formula & symmetry & system & theory & WF [eV] \\
\hline
CaAu2P4 & Fddd & (001) surface & r²SCAN & 2.9 \\
EuGdP2Pd2 (11-28) & No. 194 & - & r²SCAN & 3.7 \\
NbS6Ta2 (0001) & No. 162 & - & r2SCAN+rVV10 & 5.3 \\
L21 FeRh2Sn (111) & - & - & r²SCAN & 4.0 \\